Computed values

At the PET-OMAD-S (machine-learned potential) level, Ru (Fmm2) shows a ΔE vs. HCP of 151.4 meV atom⁻¹.